[DFT-r2SCAN] MoS2, struck S lattice atom, 2H phase, Mo coordination 3, 150 atoms, 0 K, r2SCAN+rVV10 a and c, recoil ~3° from the direction opposite one bond, 98° from the nearest bond, polar angle 133° from c, impact parameter 0.2 Å relative to the S atom 4.8 Å ahead, one trajectory, recoil energy 9.09 eV (remark: not checked against measurements): stored energy of the relaxed damage = 6.01 eV
[DFT-r2SCAN] AlF3, struck F lattice atom, α-AlF3, CN 2 (Al), 176-atom box at 0 K, [-0.81 -0.19 1 0.1] recoil 79° from the nearest neighbour bond, impact parameter 0.8 Å on the F atom 3.3 Å away along the path, one trajectory, PKA energy 35.7 eV (remark: not checked against measurements; may depend on the cell's size, as an interstitial ended nearer an image of its vacancy): stored energy of the relaxed damage = 5.48 eV
[RPBE on r2SCAN geometries] BN (F-43m, no. 216), struck N lattice atom, primary knock-on atom with 4 bonds to B, given 29.7 eV of kinetic energy roughly 3° from [100], 52° from head-on with a bonded neighbor, aimed 0.2 Å wide of the N atom 3.6 Å ahead, one 184-atom simulation at 0 K (remark: not checked against measurements): stored energy of the relaxed damage = 15.26 eV